Simulation summary

formula; system; method; remark; ΔIIR gained per cell (equal-height single line) [km/mol]
H–Si(111) (one Si–H bond per surface Si); "gain peak (mostly the C-H stretch of CH2 bonded to C and N; the lower in wavenumber of 2 such) in the infrared difference spectrum (after less before, reacting groups only, field normal to the surface, 20 cm-1 line width) of the step Si-H* + Hf(NEtMe)4 → Si-Hf(NEtMe)3* + HNEtMe, simulation cell of 1.2 nm²"; r2SCAN+rVV10; "not checked against measurements; this method's intensities are noisy on Si and Ge, and weak ones by twofold or more; the product may have lower forms"; 130
α-cristobalite SiO2(101) surface with 4.9 single silanol groups per nm²; gain peak (mostly the torsion of OH bonded to Si) in the infrared difference spectrum (after less before, reacting groups only, field normal to the surface, 20 cm-1 line width) of the step O-H* + SiMe2(NMe2)2 → O-SiMe2(NMe2)* + HNMe2, simulation cell of 1.6 nm²; r2SCAN+rVV10; "not checked against measurements; the product may have lower forms"; 13